Calculated properties

r2SCAN on r2SCAN+rVV10 geometries gives a freestanding (1̄11)-oriented monoclinic HfO₂ (P21/c) thin film with a thickness of 6 cation layers (with 2 H2O taken up on each face, doped with 1 Si for Hf per 44 Å² cell, dopants in the second cation layer) (remark: not checked against measurements) an energy of solution of silicon from α-cristobalite, releasing monoclinic HfO₂ of 1.928 eV per Si.
r²SCAN predicts that the S-vacancy pair (S_{O}–V_{O}) in monoclinic hafnium oxide (space group P2₁/c) (on the O site with 3 Hf neighbours at a mean 2.08 Å and the O site with 3 Hf neighbours at a mean 2.08 Å, net spin 0 μB at charge 0 and 1 μB at charge -1, in a metastable form at charge 0) (remark: one charge is never the lowest (negative U); from an extrapolated curve; such barriers missed their lab check, and real ones can be far lower) has a classical barrier for electron capture at charge state 0 (configuration-coordinate diagram) of 0.14 eV and a Marcus barrier height for electron trapping at the defect with charge 0 of 0.15 eV.
r²SCAN predicts that a Ga atom (bonded to 4 O; 2.84 Å from the defect) at an O vacancy holding one H (charge +1; as H on metal; the missing O was bonded to 2 Ga and 1 Zn; nearest metals Ga at 1.8 Å, Zn at 2.0 Å, Ga at 2.8 Å, Zn at 3.3 Å and Ga at 3.5 Å) in amorphous 1:3:2 indium-gallium-zinc oxide (remark: not checked against measurements; a learned potential made the glass; includes a lasting rearrangement of the glass; without the cell's charged background, about 0.2 eV higher per unit of positive charge; with the core hole its sign may differ) has a Ga 1s binding energy shift in the initial-state approximation, relative to the Ga mean in the pristine film of 0.05 eV and an initial-state Ga 1s core-level shift (CLS) from the same atom's binding energy in the pristine structure of 0.11 eV.
r2SCAN+rVV10 with HSE06 band edges predicts that a Be atom occupying a Mo lattice site (Be_{Mo}) in 2H-molybdenum diselenide (with the pure elements as reservoirs) (remark: not checked against measurements) has a formation energy (E_F = E_g/2) of 3.89 eV and a lowest-formation-energy charge state at midgap of -1 e.
rev-vdW-DF2 gives atomic S on the Co/Si-terminated CoSi2(110) surface (1.2 S atoms/nm², most stable site) a maximum host-atom displacement Δr_max of 0.14 Å and a host-lattice distortion energy E_dist of 0.17 eV.
r²SCAN predicts that Mo diffusing by the vacancy mechanism in hexagonal Ta₂AlC (space group P6₃/mmc) (on Al's site, paired with a vacancy of Al) has a μ(Mo) in the lowest-energy state of 0 μB, a defect relaxation volume in the ground state of 1.3 Å³, a shortest Mo-Ta distance in the lowest-energy state of 2.80 Å and a shortest Mo-Al distance in the lowest-energy state of 2.92 Å.
r2SCAN ΔSCF on r2SCAN+rVV10 geometries predicts that a Ti atom (in C6H18N3Ti; bonded to 3 N, and to Ta of the surface) of the adsorbed product of the step Ti(NMe2)4 → Ti(NMe2)3* + NMe2* on clean Ta(110) (coverage 0.81 per nm²) (remark: its lab check passed, but had no case like this; its calibration, in a metal, may not carry over; the product may have lower forms; less sure for a transition metal in a compound) has a BE(Ti 2p3/2) relative to the Fermi edge with single-line experimental calibration of 454.40 eV.
r2SCAN+rVV10 on rescaled rev-vdW-DF2 geometries gives Zr substituting for one Ti atom in the first layer of the Ti(0001) surface (remark: the same calculation in rev-vdW-DF2 missed its lab check on pure metals; magnetic, but relaxed without spin) a formation energy of substitutional Zr on the Ti site (referenced to the elemental solids) of -0.24 eV and an energy change on moving the impurity to this site from an equivalent site 4.5 Å below the surface of -0.46 eV.
one-shot HSE06 on r2SCAN+rVV10 orbitals and geometries gives an unsupported 6-cation-layer HfO₂ (001) slab cleaved from the antipolar Pbca phase (indexed on a 10.0 × 5.2 × 5.0 Å cell, bare, doped with 2 La for Hf and 1 O vacancy per 52 Å² cell, dopants in the second cation layer) (remark: not checked against measurements; includes a lasting rearrangement of the host) a solution energy E_sol of La from hexagonal La₂O₃, with release of monoclinic HfO₂ of 0.082 eV per La.
r2SCAN+rVV10 predicts that the etch step (*Ge)GeH(OH)2 + HCl(g) → *GeH + GeHCl(OH)2(g) (HCl breaking the last Ge-Ge back bond) on (111)-oriented germanium in which every top surface atom carries one H atom (1.25 nm² cell) has a Ge-Cl distance at the transition state (a bond that the reaction forms) of 2.79 Å, a Ge-H distance at the transition state (a bond that the reaction forms) of 1.81 Å, a scissile Cl–H bond length in the transition structure of 1.86 Å, a scissile Ge–Ge bond length in the transition-state geometry of 2.80 Å and a TS imag. freq. (lower limit) of 582 1/cm.
HSE gives the Nb-Sr pair (Nb_{Zr}–Sr_{Zr}) in monoclinic zirconia (charge 0, spin 1/2, about C1 symmetry, nucleus: O with 1 O at 2.09 Å and 4 Zr at 2.21 to 2.48 Å, 2.09 Å from the atom with the most spin) (remark: this charge is never the stable one) a ¹⁷O isotropic hyperfine coupling constant of -78.6 MHz, an A_dip(¹⁷O) (A∥ = A_iso + 2A_dip) of -70.9 MHz, a C_Q(¹⁷O) of -6.61 MHz, an EFG asymmetry parameter η of 0.03, a Voronoi spin population of the atom of 0.436 electrons and a N_s↑ − N_s↓ in the atom's PAW sphere of 0.012 electrons.
DD-PBE0 + transition-state theory with r2SCAN prefactors gives H interstitial in 1:1:1 (In:Sn:Zn) amorphous In-Sn-Zn oxide (remark: a learned potential made the glass; the activation energy is too high, to judge by measurements on In-Ga-Zn oxides) a σ_Ea of the defect diffusion coefficient over samples, charge +1, 100 to 400 °C of 0.17 eV.
HSE gives the B-vacancy pair (B_{Al}–V_{Al}) in AlN (aluminum nitride) (charge -1, spin 1, about C1 symmetry, nucleus: Al with 4 N at 1.87 to 1.93 Å, 3.02 Å from the atom with the most spin) (remark: the isotropic part lacks core polarization) an a_iso(²⁷Al) of -14.6 MHz and a ²⁷Al dipolar hyperfine coupling b (A_∥ = a_iso + 2b) of 0.49 MHz.
optB88-vdW//rev-vdW-DF2 predicts that the reaction CH3CH* → CH3C* + H* on Ir(100) (remark: not checked against measurements) has a reaction energy for separately adsorbed reactants and products of -0.70 eV.
rev-vdW-DF2 predicts that the F adatom on the stepped Rh(211) surface (1.4 F atoms/nm², most stable site) (remark: this method missed its lab check on pure metals) has an E_ads(F) with μ_F = E(HF, g) − ½ E(H₂, g), negative if exothermic of -0.54 eV.
ωB97M-V//r2SCAN+rVV10 predicts that the reaction O-GaCl2* + H → O-GaCl* + HCl (ligand's removal by a hydrogen atom; following O-H* + GaCl3 → O-GaCl2* + HCl; the grafted Ga is bonded to one O and one OH of the surface) on α-cristobalite SiO₂(101) with 4.9 single Si-OH groups per nm² (1.63 nm² cell) (remark: not checked against measurements) has an adsorption energy before reaction (negative if bound) of 0.02 eV, a reaction energy ΔE, separated reactants → separated products of -0.01 eV, a product-complex energy relative to the separated reactants (products adsorbed, not yet desorbed) of -0.37 eV and a desorption energy of the gaseous product of 0.37 eV.
ωB97M-V/SMD//B3LYP-D4 gives Si–C bond breaking by HF molecules in aqueous solution for SiF₃–C₆H₅, a cluster model of an unexposed or plasma-treated low-k dielectric film (3 further explicit waters, etchant at 1 mol/L, associative path) (remark: this method missed its lab check) a reactant-complex free energy at 25 °C, referenced to the free reactants of 22.4 kJ mol⁻¹, a G(TS1) − G(separated reactants) for Si–F bond formation with H transfer at 25 °C of 32.1 kJ mol⁻¹, a Gibbs free energy of the intermediate (adduct) relative to the separated reactants at 25 °C of 8.7 kJ mol⁻¹, a G_rel of TS2 (Si–C scission + 2 H transfers, 25 °C, zero at isolated reactants) of 111.1 kJ mol⁻¹ and a G(product complex) − G(separated reactants) at 25 °C of -89.7 kJ mol⁻¹.
HSE06 on r2SCAN geometries predicts that an O atom (bonded to 1 Ga and 3 Zn; 3.22 Å from the defect) at an O vacancy (charge +2; the missing O was bonded to 1 Ga and 3 Zn; nearest metals Zn at 2.0 Å, Zn at 2.0 Å, Ga at 2.2 Å, Zn at 2.8 Å and Ga at 3.0 Å) in amorphous 1:3:6 indium-gallium-zinc oxide (remark: such values missed their lab check; a learned potential made the glass; includes a lasting rearrangement of the glass) has a ¹⁷O NMR quadrupolar coupling parameter C_Q of 6.23 MHz.
r2SCAN+rVV10//rev-vdW-DF2 gives AlCpCl2 adsorbed on Al/Cu-terminated η2-CuAl(001) (axes b < c < a) (remark: the same calculation in rev-vdW-DF2 missed its lab check on binding energies) a Gibbs adsorption energy within the harmonic approximation at 200 °C and 10 Pa of -0.94 eV, a Gibbs adsorption energy within the harmonic approximation at 300 °C and 10 Pa of -0.67 eV and a Gibbs adsorption energy within the harmonic approximation at 400 °C and 10 Pa of -0.41 eV.
PBEsol on rescaled r2SCAN geometries predicts that a freestanding (101̄0) thin film (t = 1.17 nm) of hexagonal Ru (ruthenium) (space group P6₃/mmc) (10 atomic layers, both faces Ru-terminated and cut 0.78 Å above the next layer, with 8.7 Cl atoms/nm² adsorbed in an ordered layer on the top face) (remark: functionals differ widely on its moments) has a DOS(E_F) normalised by the number of atoms in the conductor of 1.21 states/(eV atom).
collision theory for hard spheres 5 Å across predicts that the gas-phase ligand exchange Sc(N(CH3)2)3 + AlCl3 → Sc(N(CH3)2)2Cl + Al(N(CH3)2)Cl2 (remark: not checked against measurements; no saddle was found, and the real rate may be far lower; the pair may be trapped as a complex) has an upper limit to log₁₀ k at 100 °C (high-pressure limit, k in cm³ molecule⁻¹ s⁻¹) of -9.6, an upper limit to log₁₀ k at 200 °C (high-pressure limit, k in cm³ molecule⁻¹ s⁻¹) of -9.5, an upper limit to log₁₀ k at 300 °C (high-pressure limit, k in cm³ molecule⁻¹ s⁻¹) of -9.5 and an upper limit to log₁₀ k at 400 °C (high-pressure limit, k in cm³ molecule⁻¹ s⁻¹) of -9.5.
PBEsol + non-self-consistent spin-orbit coupling on rescaled r2SCAN geometries predicts that a freestanding (001) thin film (t = 1.23 nm) of orthorhombic PdSi (palladium monosilicide) (space group Pnma) (16 atomic layers, both faces Si-terminated and cut 0.73 Å above the next Pd layer, 300 K, current along [010]) (remark: not checked against measurements) has a ballistic conductance per width G/W at -0.2 eV relative to the Fermi level of 8.05 G₀/nm, a ballistic conductance per width G/W at -0.1 eV relative to the Fermi level of 8.26 G₀/nm, a ballistic conductance per width G/W at +0.1 eV relative to the Fermi level of 8.96 G₀/nm and a ballistic conductance per width G/W at +0.2 eV relative to the Fermi level of 7.84 G₀/nm.
r²SCAN gives an Bi atom inserted into amorphous W₅₀Si₂₀N₃₀ (relaxed from the largest voids, mean over sites) (remark: this method missed its lab check; a learned potential made the glass; other atoms move most in some hops; some hops don't start from their lowest state; some hops end in hardly any well; single hops understate the barrier to diffusion) a lowest barrier for a single hop of 2.62 eV and an E_sol at the saddle point of the easiest hop, referenced to bulk Bi of 5.06 eV.
rev-vdW-DF2//r2SCAN+rVV10 gives the etch step (*NH)(*O)SiF2 + HF(g) → (*NH)SiF3 + *OH (HF breaking the Si-O back bond; once the site has reacted with 1 HF) on NH₂/OH/NH-terminated a-Si₂N₂O (1.7, 3.4 and 3.4 groups/nm², respectively) (at the Si that starts bonded to F at 1.58, F at 1.60, O at 1.62 and N at 1.68 Å, whose 1.62 Å bond breaks, 1.18 nm² cell) (remark: not checked against measurements; its edge-sharing tetrahedra may be unusually reactive; one patch of a glass that a learned potential made; one site of one small amorphous model; the surface is metastable, as it has a lower form) an E_rxn (product minus isolated reactants) of -0.20 eV.